{"compound": "BaIr", "space_group": "R-3m", "system": "(11-20) face, 6.5 Å film", "method": "LDA", "net magnetization [μB per atom]": 0.0}
{"compound": "CeAgAs2", "space_group": "P4/nmm", "system": "(100) surface, 6.1 Å film", "method": "LDA", "net magnetization [μB per atom]": 0.1}
{"compound": "Cl6Cs2NaTi", "space_group": "Fm-3m", "method": "vdW-DF2", "net magnetization [μB per atom]": 0.1}
{"compound": "Co4Zn", "space_group": "I4/m", "system": "(110) surface, 11.8 Å film", "method": "PBEsol", "net magnetization [μB per atom]": 1.3}
{"compound": "RbCoBiCl6", "space_group": "P312", "method": "LDA", "net magnetization [μB per atom]": 0.3}
{"compound": "Ni4Al", "space_group": "Imma", "method": "PBEsol+SOC", "net magnetization [μB per atom]": 0.1}
{"compound": "TiCo5", "space_group": "Cmmm", "method": "optB88-vdW", "net magnetization [μB per atom]": 0.9}
{"compound": "Br6Li2U", "space_group": "C2/m", "method": "TASK", "net magnetization [μB per atom]": 0.2}
{"compound": "Cu2MnNi", "space_group": "I-4m2", "system": "(100) face, 5.4 Å film", "method": "HSE06", "net magnetization [μB per atom]": 1.3}
{"compound": "GaMn2W", "space_group": "Fm-3m", "method": "PBEsol", "net magnetization [μB per atom]": 0.2}
{"compound": "Fe9Se7S", "space_group": "F-43m", "method": "HSE06", "remark": "doubtful", "net magnetization [μB per atom]": 1.4}
{"compound": "Br6CdMn2", "space_group": "P-31m", "method": "HISS", "net magnetization [μB per atom]": 1.1}
{"compound": "Li3O4Os", "space_group": "C2/m", "system": "(010) face, 5.8 Å film", "method": "PBEsol", "remark": "not the ground state; doubtful: the cell isn't fully relaxed", "net magnetization [μB per atom]": 0.1}
{"compound": "Cu5Ni", "space_group": "P-3m1", "system": "(11-20) face, 5.0 Å film", "method": "HSE06", "net magnetization [μB per atom]": 0.2}
{"compound": "O6V2W", "space_group": "P42/mnm", "system": "(001) face, 4.3 Å film", "method": "HSE06", "net magnetization [μB per atom]": 0.4}
{"compound": "Fe5Ga", "space_group": "Cmmm", "system": "(100) surface, 7.8 Å film", "method": "r2SCAN", "net magnetization [μB per atom]": 2.3}
{"compound": "MnPd4", "space_group": "I4/m", "system": "(110) face, 4.3 Å film", "method": "N12", "remark": "not the ground state", "net magnetization [μB per atom]": 1.0}
{"compound": "ScCrO4", "space_group": "I41/amd", "method": "OFR2", "net magnetization [μB per atom]": 0.2}
{"compound": "Al4CuNiRh6", "space_group": "I4/mmm", "method": "PBEsol", "net magnetization [μB per atom]": 0.1}
{"compound": "FeRhNi2", "space_group": "I4/mmm", "system": "(100) surface, 8.9 Å film", "method": "HSE12s", "net magnetization [μB per atom]": 1.6}
{"compound": "MnCoNi2", "space_group": "I4/mmm", "method": "N12", "net magnetization [μB per atom]": 1.2}
{"compound": "inverse Heusler CoFe2Si", "system": "(110) face, 3.9 Å film", "method": "BEEF-vdW", "net magnetization [μB per atom]": 1.5}
{"compound": "CoFeNi4", "space_group": "Pmm2", "system": "(110) face, 4.0 Å film", "method": "HISS", "net magnetization [μB per atom]": 1.5}
{"compound": "Al2B2Fe3", "space_group": "Cmmm", "system": "(100) face, 7.2 Å film", "method": "HSE12", "net magnetization [μB per atom]": 0.9}
{"compound": "Co5Ir4", "space_group": "I4/mmm", "method": "LDA", "net magnetization [μB per atom]": 0.6}
{"compound": "Ag2CoCu3", "space_group": "P-3m1", "system": "(10-10) face, 9.2 Å film", "method": "PBEsol", "net magnetization [μB per atom]": 0.3}
{"compound": "CoGa2Ru", "space_group": "Fm-3m", "system": "(110) face, 6.2 Å film", "method": "HSE06", "remark": "doubtful", "net magnetization [μB per atom]": 0.3}
{"compound": "AlFeHfRh", "space_group": "F-43m", "system": "(110) face, 10.8 Å film", "method": "HSE06", "net magnetization [μB per atom]": 0.2}
{"compound": "Sr2NiF6", "space_group": "P-3m1", "method": "PBEsol", "net magnetization [μB per atom]": 0.2}
{"compound": "Tm2Ni2Al", "space_group": "Immm", "method": "r2SCAN", "net magnetization [μB per atom]": 0.7}
{"compound": "AlIrMn2", "space_group": "F-43m", "system": "(110) face, 4.1 Å film", "method": "PBEsol", "net magnetization [μB per atom]": 2.0}
{"compound": "GeI6Mn2", "space_group": "P-31m", "method": "LDA (VWN)", "remark": "not the ground state", "net magnetization [μB per atom]": 1.1}